Task: estimate the DFT-r2SCAN result for the (100) La3AlO surface (space group #63) (7.6 Å thick layer).
Answer: mean NN distance 2.562 Å, geometric slab thickness excluding atomic radii 6.041 Å and minimum nearest-neighbour distance 2.412 Å

Task: estimate the PET-OMat-S (machine-learned potential) result for RuWPt4Al8 (space group #12).
Answer: polycrystalline transverse sound velocity 2.710 km/s and θD from the mean sound velocity 360.1 K

Task: estimate the DFT-HSE06 result for Zr_{Sn} in NiAs-type IrSn (12.5% Zr-doped).
Answer: DOS within ~0.4 eV of EF 0.349 states/eV per atom

Q: What does r²SCAN+D3(BJ) give for Vac_{Mo}⁰ (site 2 of 4) in Mo2S3Se (space group #160) (36-atom cell, μi = μi(pure element))?
A: The defect formation enthalpy ΔHf is 6.02 eV.

Q: What does HSE12s give for Nb_{Si} in akimotoite (MgSiO3) (space group #148) (1 of 8 replaced)?
A: The computed widest band gap in the vicinity of the Fermi level is 3.918 eV, the computed electronic gap between occupied and empty levels is 2.662 eV, the total magnetization of the cell is 1 μ_B and the largest local spin magnetic moment μ_spin is 0.545 μ_B.
Experimentally, undoped MgSiO3 (enstatite, Pbca) has a band gap of 8.8 eV (300 K, normal-incidence specular reflectance).

Q: What does DFT-HSE06 give for a slab model of the (001) surface of HfCoAl2 (thickness ≈ 13 Å, indices referred to the ordered cell, Ga substituted for the outermost Al)?
A: The DOS within ~0.2 eV of EF is 0.222 states/eV per atom.

Task: estimate the DFT-r2SCAN result for Ge_{Sn} in AuIn3SnSb (space group #25) (1 of 4 replaced).
Answer: unit cell dimension a 4.650 Å, length of lattice vector b 4.861 Å, c-axis length 7.231 Å, doped-site bond distance d_avg, averaged over the 8 nearest neighbours 2.994 Å and ΔV_atom/V_atom -1.645 %

Q: What does DFT-PBEsol give for the (100) In2PAs surface (space group #29) (3.6 Å thick layer)?
A: The computed bandgap energy is 1.73 eV.